Computed values

| Formula | Space group | Case | Theory | Remark | Result | experiment |
|---|---|---|---|---|---|---|
| rhombohedral barium bismuthate | - | - | rev-vdW-DF2 | doubtful: it includes the strain energy of another functional's geometry | formation energy -2.04 eV/atom | - |
| NiMoTi2 | Cmmm | - | DFT-PBEsol | - | calculated band gap 0.00 eV | - |
| CoPdCu2N | P4/mmm | -4.5% biaxial strain in the (001) plane, other dimensions held | DFT-r2SCAN | without LO-TO splitting | highest zone-center phonon frequency 711 cm-1 | - |
| AgBTe2 | I-42d | - | DFT-r2SCAN | - | volume 24.3 Å³/atom | - |
| In4NP3 | R3m | +1% (0001) biaxial strain | DFT-PBEsol | - | energy relative to the unstrained cell 1.903 meV/atom; mean in-plane stress, positive in tension 1.351 GPa | - |
| Ti2CSb | P6_3/mmc | - | SevenNet-0 (machine-learned potential) | - | volume 15.3 Å³/atom | - |
| ordered ReSTe0.75Se0.25 | R3m | - | DFT-PBEsol | without LO-TO splitting | highest zone-center phonon frequency 454 cm-1 | - |
| wurtzite zinc selenide | - | (11-20) in-plane biaxial strain of +2%, no out-of-plane cell relaxation | DD-RSH-CAM | - | calculated band gap 2.60 eV | unstrained ZnSe (wurtzite, P63mc): band gap 2.8 eV |